Calculated properties

Y2Cu3Si (P2_1/m, monoclinic)
functional: r²SCAN
rms electron velocity at the Fermi level: 4.24 10⁵ m/s
plasma frequency along the a axis: 2.40 eV
b-axis plasma frequency: 3.97 eV
ω_p (E ∥ c): 3.20 eV

LuIr2Si (I4_1/amd, tetragonal)
functional: r²SCAN
rms electron velocity at the Fermi level: 3.62 10⁵ m/s
plasma frequency along the a axis: 3.00 eV
b-axis plasma frequency: 3.00 eV
ω_p (E ∥ c): 2.01 eV

Ni3Sn-type GdAl3
functional: r²SCAN
rms electron velocity at the Fermi level: 5.70 10⁵ m/s
plasma frequency along the a axis: 2.78 eV
b-axis plasma frequency: 2.78 eV
ω_p (E ∥ c): 5.01 eV

Ba2Ca3Al5Si5 (P-6m2, hexagonal)
functional: r²SCAN
rms electron velocity at the Fermi level: 5.18 10⁵ m/s
plasma frequency along the a axis: 3.85 eV
b-axis plasma frequency: 3.85 eV
ω_p (E ∥ c): 1.82 eV

Rh5Ge2Si (Pbam, orthorhombic)
functional: r²SCAN
rms electron velocity at the Fermi level: 2.50 10⁵ m/s
plasma frequency along the a axis: 2.82 eV
b-axis plasma frequency: 2.01 eV
ω_p (E ∥ c): 2.96 eV

Fe4CoAl5 (P4/mmm)
functional: r²SCAN
rms electron velocity at the Fermi level: 4.12 10⁵ m/s
plasma frequency along the a axis: 2.85 eV
b-axis plasma frequency: 2.85 eV
ω_p (E ∥ c): 2.64 eV

Cu2Sb-type MnAlGe (P4/nmm, tetragonal)
functional: r²SCAN
rms electron velocity at the Fermi level: 4.85 10⁵ m/s

ScFe6Al6 (Immm, orthorhombic)
functional: r²SCAN
rms electron velocity at the Fermi level: 3.73 10⁵ m/s
plasma frequency along the a axis: 2.29 eV
b-axis plasma frequency: 4.75 eV
ω_p (E ∥ c): 2.51 eV